AM05 run on AlAgY (space group C2/m, no. 12) finished: calculated energy gap = 0.00 eV
PBEsol run on ordered Mg0.5Zn0.5Se0.5Te0.5 (space group Pmm2, no. 25) finished: calculated energy gap = 1.20 eV
GW (G₀W₀@r2SCAN) run on BiBaSe2F (space group P4/nmm, no. 129), +1.5% uniaxial strain along [110] finished: calculated energy gap = 1.13 eV
r2SCAN run on CuUKS3 (space group Cmcm, no. 63), +0.5% uniaxial strain along [001] finished: calculated energy gap = 0.00 eV
HSE06 run on InCuI4 (space group C2/m, no. 12), at 8 GPa finished: calculated energy gap = 0.24 eV
HSEsol run on Ga2Ca2O5 (space group Ima2, no. 46), +2% biaxial strain in the (001) plane finished: calculated energy gap = 3.46 eV
r2SCAN run on PdSn (space group Pnma), +0.75% uniaxial strain along [100] finished: calculated energy gap = 0.00 eV; vs observed: unstrained PdSn (B31, Pnma): band gap 0 eV (a metal, no gap)
r2SCAN run on cubic ScK3F6 (space group Fm-3m, no. 225) finished: calculated energy gap = 7.16 eV
HSE06 run on Zn3STe2 (space group C222, no. 21), -2.25% biaxial strain in the (001) plane finished: calculated energy gap = 1.19 eV
HSE06+D3(BJ) run on C6H5NTe3 (space group P21/m), at 1 GPa finished: calculated energy gap = 0.00 eV
LDA run on In3Rh2Ru (space group I4/mmm, no. 139), I4/mmm order with 67% unlike pairs finished: calculated energy gap = 0.00 eV
LDA run on Au4InSb3 (space group Cmmm), +1.5% biaxial strain in the (010) plane, other dimensions held finished: calculated energy gap = 0.00 eV
r2SCAN run on ordered GeS0.25Se0.25Te0.5 (space group R3m, no. 160), R3m order with 30% unlike pairs finished: calculated energy gap = 0.42 eV
HSE06 run on BiIn2Ag (space group R3m, no. 160) finished: calculated energy gap = 0.00 eV
r2SCAN-L run on SrMg2Ta2O8 (space group R3m) finished: calculated energy gap = 3.67 eV
HSE06 run on SrPb5Te6 (space group C2/m), on the lattice of SrCa5Te6 finished: calculated energy gap = 1.47 eV